compound; system; method; remark; result
c-BN; boron vacancies, charge state -3; r²SCAN; "a lower structure may have been missed; this charge state may not be the stable one"; nitrogen–vacancy separation for the 4 closest nitrogen atoms 1.70 Å
GaN; gallium vacancies, charge state -3; GGA-PBEsol; "a lower structure may have been missed; this charge state may not be the stable one"; "nitrogen–vacancy separation for the 3 closest nitrogen atoms 2.07 Å; vacancy–N distance (4th nearest N atom) 2.13 Å"